Calculated properties

crystal  space group  case  functional  remark  EA [eV]
BiSb3SeTe5  -  sheet  PBEsol  doubtful  4.30
Y2SSe2  Immm  (010) slab, 5.6 Å film  HSE06  -  3.66
orthorhombic beryllium silicon nitride  Pna21  (010) slab, 5.7 Å film  HLE17  -  3.17
BaCdBiF  P4/nmm  (100) slab, 6.9 Å film  HSE06  -  2.52
Ga2Al3PAs4  Imm2  (010) surface, 8.0 Å film  HSE06  -  3.97
NaAlSi  P4/nmm  (100) surface, 12.3 Å film  r2SCAN  -  3.29
Cs4RhO4  I4/m  (100) slab, 8.6 Å film  r2SCAN  not the ground state  1.02
La2AuP2O  C2/m  (110) slab, 4.0 Å film  PBEsol  -  2.78
ordered MoS1.5Se0.5  Pmc21  sheet, 4 layers  r²SCAN+D3(BJ)-ATM  doubtful  5.63
CuIrS2  R-3m  (11-20) surface, 14.3 Å film  optB86b-vdW  -  5.16
Pb3SSeTe  C2/m  (110) surface, 12.4 Å film  optB86b-vdW  -  3.84
magnesium boron nitride  P63/m  (0001) slab, 4.5 Å film  PBEsol+D3(BJ)  -  2.85
CoTeI  C2/m  sheet, 2 layers  LDA  -  4.52
BaPb4Se5  Immm  (010) surface, 12.4 Å film  PBEsol  -  3.22
YScGa  Pnma  (100) slab, 7.6 Å film  r²SCAN+SOC  -  3.83
BaMg2O3  Immm  (100) slab, 8.9 Å film  LDA  -  2.20
silver aluminum telluride  -  (010) film, about 9 Å thick ({110} on the underlying cubic axes), with S for the outermost Te  HSE06  -  4.16
Ge  P43212  (100) surface, 8.9 Å film, hydrogen-capped  HSE06  -  3.58
CaLa2ThN4  I4/mmm  (100) slab, 7.7 Å film  r2SCAN  -  1.38
ordered SnS0.5Se1.5  Cm  sheet, 1 layer  LDA  doubtful  5.48
CaAl2Se4  I422  (100) slab, 11.2 Å film  WC  -  3.44
La2Zr2O5Te2  I4/mmm  (101) slab, 4.1 Å film  r²SCAN+D3(BJ)-ATM  -  3.04
SbSeO  C2  sheet, 4 layers  HSE06+D3(BJ)  -  3.59
KAuS3  C2/c  (001) slab, 3.4 Å film  r2SCAN  -  2.67
Al5PAsSb3  R3m  (11-20) slab, 6.3 Å film  PBEsol  -  5.05
calcium chloride  -  (101) film, about 14 Å thick, with I for the outermost Cl  r2SCAN  -  2.37
nickel(II) chloride  P63mc  sheet, 1 layer  r²SCAN+rVV10  -  4.92
RhAsTe  P213  (001) slab, 12.3 Å film  HSE06  -  4.55
Al4AsSb3  P3m1  (11-20) surface, 10.6 Å film  LAK  -  3.63
Ag2HfCl6  -  sheet  BEEF-vdW  -  4.47
Sr2CdSb2  Cmc21  (010) slab, 8.8 Å film  r2SCAN  -  2.16
scandium tantalate  P2/m  sheet, 3 layers  r²SCAN+D3(BJ)  -  4.34